Calculated properties

Tl5InS4 (C2/m) was studied in HSEsol, where its calculated minimum direct energy gap equals 1.664 eV.
A neutral P-on-In antisite in InGa2P3 (P2) (24-atom cell, from the pure elements) was studied in hybrid DFT (HSE06) (remark: doubtful: it includes the strain energy of another functional's geometry), where its ΔE_f equals 2.83 eV.
The Os_Fe defect in FeAl3Si2 (#60) (1 of 4 replaced) was studied in r²SCAN+rVV10, where its electronic density of states near the Fermi level (within about 0.4 eV) equals 0.240 states/eV per atom.
Within DFT (r2SCAN), the Pt_Pd defect in Nb6VPd (#139) (1 of 4 replaced) is found to have a cell parameter a of 4.604 angstrom, a c of 12.90 angstrom, a mean distance between the dopant and its 8 nearest neighbours of 2.800 angstrom and a ΔV_atom/V_atom of -0.011 %.